Computed values

compound, space group, method, enthalpy of formation [eV per atom]
Ga₂SiO₃, P4/n, r2SCAN, -1.94